A potassium-for-strontium substitution in Ruddlesden–Popper Sr₃Ti₂O₇ (I4/mmm) was studied in the study of a defect (r²SCAN, against HSE06's band edges), where its mid-gap defect formation energy in the most favourable chemical-potential limit equals 0.43 eV. Within DFT-r2SCAN, Ti8BC7 (P4332) (no spin) is found to have a volume of 10.3 A^3/atom. Within DFT-HSE06, Sr₆HfO₈ (Fm3̄m) is found to have an ε(0) of 13.6. A zinc-on-germanium antisite defect in Zn₂SnGeAs₄ (I4̄) was studied in r²SCAN, against HSE06's band edges, where its ionisation energy of the defect's deepest level with respect to the closer band edge equals 0.33 eV.